DFT results

BaTaAg [P63/mmc, #194] / r2SCAN / largest atomic moment 1.40 μB / magnetisation 0.00 T / size of the spin polarisation at Fermi level 0.00 % / lead of parallel spins over the best other order -72 meV per magnetic atom
MnHf2MoN2 [P4mm, #99] / r2SCAN (remark: the magnetic order is undecided) / largest atomic moment 2.30 μB / magnetisation 0.00 T / size of the spin polarisation at Fermi level 0.00 % / lead of parallel spins over the best other order -1 meV per magnetic atom
Ca2NiN2 [I4/mmm, #139] / r2SCAN / largest atomic moment 1.09 μB / magnetisation 0.00 T / lead of parallel spins over the best other order -61.5 meV per magnetic atom
Ni2SeS [Pmmn, #59] / r²SCAN+rVV10 / largest atomic moment 1.16 μB / magnetisation 0.00 T / lead of parallel spins over the best other order -193 meV per magnetic atom
GeRu2O6 [Cmmm, #65] / r2SCAN / largest atomic moment 0.90 μB / magnetisation 0.00 T / size of the spin polarisation at Fermi level 0.00 % / lead of parallel spins over the best other order -46 meV per magnetic atom
TiNb4Te2S6 [P63/mmc, #194] / PBEsol (remark: the magnetic order is undecided) / largest atomic moment 0.10 μB / magnetisation 0.00 T / size of the spin polarisation at Fermi level 60 % / lead of parallel spins over the best other order 0.0 meV per magnetic atom
La2Fe2GaGe2Si [P1] / r2SCAN / largest atomic moment 2.76 μB / magnetisation 0.39 T / size of the spin polarisation at Fermi level 15 % / lead of parallel spins over the best other order 5 meV per magnetic atom
GeTcO4 [Cmmm, #65] / r²SCANh / largest atomic moment 1.67 μB / magnetisation 0.00 T
FeGa2Al [Cmcm, #63] / r2SCAN / largest atomic moment 1.28 μB / magnetisation 0.20 T / size of the spin polarisation at Fermi level 16 % / lead of parallel spins over the best other order 9.6 meV per magnetic atom
Co2O(AsO4) [C2/c, #15] / r²SCAN+U / largest atomic moment 2.93 μB / magnetisation 0.00 T / lead of parallel spins over the best other order -104 meV per magnetic atom
Na4RuO4 [I4/m, #87] / r2SCAN (remark: the magnetic order is undecided) / largest atomic moment 0.99 μB / magnetisation 0.20 T / lead of parallel spins over the best other order 0.0 meV per magnetic atom
FeSn4 [P4/mmm] / r2SCAN / largest atomic moment 2.73 μB / magnetisation 0.00 T / size of the spin polarisation at Fermi level 0.00 % / lead of parallel spins over the best other order -121 meV per magnetic atom
Cu2CoSbO5 [P-1, #2] / r²SCAN+U+rVV10 / largest atomic moment 2.51 μB / magnetisation 0.00 T / lead of parallel spins over the best other order -22 meV per magnetic atom
Sr2FeCrO5 [P63/mmc] / r²SCAN+U / largest atomic moment 3.58 μB / magnetisation 0.00 T / lead of parallel spins over the best other order -150.1 meV per magnetic atom
Mn2Pd [Cmcm, #63] / r2SCAN / largest atomic moment 3.97 μB / magnetisation 0.00 T / size of the spin polarisation at Fermi level 0.00 % / lead of parallel spins over the best other order -235 meV per magnetic atom
Ni2InGaO5 [P-1, #2] / r²SCAN+U (remark: the magnetic order is undecided) / largest atomic moment 1.70 μB / magnetisation 0.06 T / lead of parallel spins over the best other order -23.7 meV per magnetic atom
NiFe2S3 [R-3c] / r2SCAN / largest atomic moment 3.33 μB / magnetisation 0.00 T / size of the spin polarisation at Fermi level 0.00 %
Ag5Fe3F14 [R-3m, #166] / HSE06 (remark: the magnetic order is undecided) / largest atomic moment 4.07 μB / magnetisation 0.00 T / lead of parallel spins over the best other order -50 meV per magnetic atom; vs measured: Ag5Fe3F14 (phase not stated): saturation moment per atom 0.226 μB (powder, extrapolated to 0 K)
Sr5La2Sc2Ti4V2Sb2O17 [I4/mmm] / r2SCAN / largest atomic moment 1.71 μB / magnetisation 0.02 T / size of the spin polarisation at Fermi level 17 % / lead of parallel spins over the best other order -136 meV per magnetic atom
KBaNbMoO6 [Fddd, #70] / r2SCAN / largest atomic moment 0.76 μB / magnetisation 0.00 T / size of the spin polarisation at Fermi level 0.00 % / lead of parallel spins over the best other order -44 meV per magnetic atom
CaNb16O40 [I4/mmm, #139] / r2SCAN (remark: the magnetic order is undecided) / largest atomic moment 0.07 μB / magnetisation 0.02 T / size of the spin polarisation at Fermi level 34 %
Cu2PdGeO5 [P-1] / r2SCAN / largest atomic moment 0.60 μB / lead of parallel spins over the best other order -39 meV per magnetic atom
Ti2MnNiSi2 [P21/m, #11] / r²SCAN+rVV10 / largest atomic moment 2.76 μB / magnetisation 0.00 T / size of the spin polarisation at Fermi level 0.00 % / lead of parallel spins over the best other order -57 meV per magnetic atom
B2 HfCo [Pm-3m, #221] / r2SCAN / largest atomic moment 1.44 μB / magnetisation 0.35 T / size of the spin polarisation at Fermi level 63 % / lead of parallel spins over the best other order 34.1 meV per magnetic atom
Y2MgCo5Ni4 [Cm, #8] / r2SCAN / largest atomic moment 1.84 μB / magnetisation 0.60 T / size of the spin polarisation at Fermi level 54 % / lead of parallel spins over the best other order 7 meV per magnetic atom
Rh3WO8 [Immm, #71] / r2SCAN (remark: the magnetic order is undecided) / largest atomic moment 0.24 μB / magnetisation 0.00 T / size of the spin polarisation at Fermi level 0.00 % / lead of parallel spins over the best other order -4 meV per magnetic atom
Co2IrSn [P-3, #147] / r2SCAN (remark: the magnetic order is undecided) / largest atomic moment 1.93 μB / magnetisation 0.72 T / size of the spin polarisation at Fermi level 32 % / lead of parallel spins over the best other order 0.0 meV per magnetic atom
Fe2AlSn [Fm-3m, #225] / r2SCAN / largest atomic moment 2.06 μB / magnetisation 0.00 T / size of the spin polarisation at Fermi level 0.00 % / lead of parallel spins over the best other order -9 meV per magnetic atom
ScCo6In4Ga2 [P6/mmm, #191] / PBEsol (remark: the magnetic order is undecided) / largest atomic moment 0.69 μB / magnetisation 0.00 T / size of the spin polarisation at Fermi level 0.00 % / lead of parallel spins over the best other order -3 meV per magnetic atom
V2Fe2C [P4/nmm, #129] / r2SCAN / largest atomic moment 2.65 μB / magnetisation 0.69 T / size of the spin polarisation at Fermi level 47 %
Mo3CoP4 [R-3m, #166] / r²SCAN+rVV10 / largest atomic moment 1.93 μB / magnetisation 0.00 T / size of the spin polarisation at Fermi level 0.00 % / lead of parallel spins over the best other order -31 meV per magnetic atom
CuZn2(PO4)2 [I4cm, #108] / r2SCAN / largest atomic moment 0.69 μB / magnetisation 0.00 T / lead of parallel spins over the best other order -40 meV per magnetic atom